With r2SCAN meta-GGA, we obtain for a neutral missing tungsten atom (next to 5 Se and 1 Te) in monoclinic W₃MoSe₄Te₄ (Cm) (supercell size: 24 atoms, reference: pure elements) (remark: doubtful: it includes the strain energy of another functional's geometry) a formation energy of 4.04 eV.